First-principles data

| Formula | Symmetry | Case | Functional | Remark | Result |
|---|---|---|---|---|---|
| gold copper germanide (Au14CuGe) | Amm2, no. 38 | V_Au^{0} defect (site 4 of 7), cell size N_atoms = 32 | LDA | - | DOS near EF (about ±0.4 eV) 0.334 states/eV per atom |
| La6In2CO | Fm-3m, no. 225 | B_C defect, 1 out of 4 | r2SCAN+rVV10 | - | DOS near EF (about ±0.4 eV) 0.529 states/eV per atom |
| intermetallic VNi2Al | P4/mmm, no. 123 | - | HSE06 | - | DOS near EF (about ±0.4 eV) 0.623 states/eV per atom |
| niobium silicide (Nb5Si3) | Fmmm, no. 69 | Cr_Nb defect (4-fold site), 1 out of 20 | HSE03 | - | DOS near EF (about ±0.4 eV) 0.333 states/eV per atom; spin polarization P close to the Fermi level 7.92 %; cell spin magnetic moment 2.046 μB; largest local magnetic moment (spin contribution) 2.937 μB |
| intermetallic Mg8PdAu2 | Immm, no. 71 | Zn_Mg defect (next to 2 Au, 8 Mg and 2 Pd), 1 out of 32 | PBEsol | - | DOS near EF (about ±0.4 eV) 0.334 states/eV per atom |
| intermetallic VIrCoAl | F-43m, no. 216 | Vac_Al^{0} defect, cell size N_atoms = 32 | PBEsol | - | DOS near EF (about ±0.4 eV) 0.680 states/eV per atom; spin polarization P close to the Fermi level 59.47 %; cell spin magnetic moment 12.77 μB; largest local magnetic moment (spin contribution) 1.181 μB |
| intermetallic Ni3Sn7 | Im-3m, no. 229 | Sn_Ni^{0} defect, cell size N_atoms = 40 | PBEsol | doubtful | DOS near EF (about ±0.4 eV) 0.482 states/eV per atom |
| intermetallic TiNb7 | I4/mmm, no. 139 | Sn_Nb defect (site 2 of 3), 1 out of 28 | PBEsol | - | DOS near EF (about ±0.4 eV) 1.333 states/eV per atom |
| Heusler NbRu2Al | - | Mg_Nb defect, 1 out of 8 | WC | - | DOS near EF (about ±0.4 eV) 0.440 states/eV per atom |
| tantalum niobium carbide (Ta3Nb4C7) | R-3m, no. 166 | P_C defect (site 2 of 4), with 4.76% phosphorus | optB88-vdW | - | DOS near EF (about ±0.4 eV) 0.350 states/eV per atom |
| Ti7Co6 | R-3m | neutral Ti vacancy (6-fold site), 52-atom cell | PBEsol | - | DOS near EF (about ±0.4 eV) 1.132 states/eV per atom |
| molybdenum boride (MoB) | C2/c, no. 15 | Zr_Mo defect, 1 out of 14 | PBEsol | - | DOS near EF (about ±0.4 eV) 0.420 states/eV per atom |
| ScPtGa | P-6m2 | - | TASK | - | DOS near EF (about ±0.4 eV) 0.479 states/eV per atom |
| intermetallic CaRh3Ga2 | P6/mmm, no. 191 | Zn_Ga defect, 1 out of 12 | HISS | - | DOS near EF (about ±0.4 eV) 0.350 states/eV per atom |
| intermetallic Ta8W | I4/mmm, no. 139 | W_Ta^{0} defect (14-fold site), cell size N_atoms = 27 | PBEsol | - | DOS near EF (about ±0.4 eV) 1.144 states/eV per atom |
| intermetallic AmBi | R-3m, no. 166 | Pb_Bi defect, 1 out of 14 | r2SCAN | - | DOS near EF (about ±0.4 eV) 1.825 states/eV per atom; cell spin magnetic moment 0.000 μB; largest local magnetic moment (spin contribution) 6.591 μB |
| intermetallic MgZrRuRh | F-43m, no. 216 | Fe_Rh defect, 1 out of 8 | PBEsol | - | DOS near EF (about ±0.4 eV) 0.642 states/eV per atom; spin polarization P close to the Fermi level -16.24 %; largest local magnetic moment (spin contribution) 1.803 μB |
| Ni2In3 | P-3m1 | - | AM05 | - | DOS near EF (about ±0.4 eV) 0.354 states/eV per atom |
| gold silver germanide (Au6Ag5Ge) | Immm, no. 71 | - | N12 | - | DOS near EF (about ±0.4 eV) 0.302 states/eV per atom |
| intermetallic BaPtAl2 | R3m, no. 160 | V_Al^{0} defect (site 1 of 2), cell size N_atoms = 32 | r2SCAN | - | DOS near EF (about ±0.4 eV) 0.622 states/eV per atom |
| θ-Al2Cu | I4/mcm, no. 140 | Ti_Cu defect, with 25% titanium | HSE06 | - | DOS near EF (about ±0.4 eV) 0.330 states/eV per atom |
| La2Cu4GeSbP2 | I212121 | - | r2SCAN | - | DOS near EF (about ±0.4 eV) 0.200 states/eV per atom; formation energy referenced to the P-4m2 phases of La2Cu4GeSb3 and La2Cu4GeP3 1.397 meV/atom |
| tantalum gallium boride (Ta5GaB2) | Fmmm, no. 69 | Ga_Ta^{0} defect (3-fold site), cell size N_atoms = 32 | PBEsol | - | DOS near EF (about ±0.4 eV) 0.479 states/eV per atom |
| Sc4IrCu2Al | R-3m | Ta substituting for Sc (next to 3 Al, 4 Cu, 1 Ir and 6 Sc), 1 in 16 | r2SCAN | - | DOS near EF (about ±0.4 eV) 0.564 states/eV per atom |
| Sr5Si2As | I4/mcm, no. 140 | As_i^{0} defect, cell size N_atoms = 32 | MS-PBEl | - | DOS near EF (about ±0.4 eV) 0.249 states/eV per atom |
| intermetallic Y4ZnGa3 | Pmm2, no. 25 | - | r2SCAN | - | DOS near EF (about ±0.4 eV) 0.808 states/eV per atom |
| Ti2Nb2CN3 | P4mm, no. 99 | V_Nb^{0} defect (next to 4 C and 2 N), cell size N_atoms = 32 | HSE06 | - | DOS near EF (about ±0.4 eV) 0.344 states/eV per atom |
| nickel zinc arsenide (NiZnAs) | F-43m, no. 216 | V_As^{0} defect, cell size N_atoms = 24 | BLYP | - | DOS near EF (about ±0.4 eV) 0.444 states/eV per atom |
| VAu6Cu | Pmmm | neutral V-on-Cu antisite, 32-atom cell | r2SCAN | - | DOS near EF (about ±0.4 eV) 0.620 states/eV per atom; spin polarization P close to the Fermi level 10.70 %; cell spin magnetic moment 3.514 μB; largest local magnetic moment (spin contribution) 2.819 μB |
| TaSn3S7Se | P3m1, no. 156 | Se_Sn^{0} defect (site 3 of 3), cell size N_atoms = 36 | rVV10 | - | DOS near EF (about ±0.4 eV) 0.246 states/eV per atom |
| Sc2Rh5ZnB2 | P4/mbm | N substituting for B, 1 in 8 | r2SCAN | - | DOS near EF (about ±0.4 eV) 0.341 states/eV per atom |
| B11 TiAu | P4/nmm, no. 129 | Zr_Au defect, with 25% zirconium | PBEsol+SOC | - | DOS near EF (about ±0.4 eV) 1.111 states/eV per atom |